r2SCAN+rVV10 run on Fm-3m KBr(100) on R-3c GaF3(10-14) finished: work of separation = 0.466 J m-2, minimum distance across the interface d_min = 2.47 Å, interface dipole barrier = -3.36 eV
r2SCAN+rVV10 with HSE06 band edges run on cubic lanthanum hafnate (110)/monoclinic lanthanum tantalate (100) heterostructure, fit 2 finished: valence band offset (La2Hf2O7 relative to LaTaO4) = -0.0672 eV, conduction band offset (La2Hf2O7 relative to LaTaO4) = 0.838 eV
r2SCAN+rVV10 run on cubic MgPd(100) deposited on orthorhombic copper cadmium germanium sulfide (010) finished: minimum distance across the interface d_min = 2.40 Å, interface dipole barrier = -0.0947 eV
DFT-r2SCAN run on trivanadium silicide/Ga2AsP(001) finished: interfacial energy = 0.401 J m-2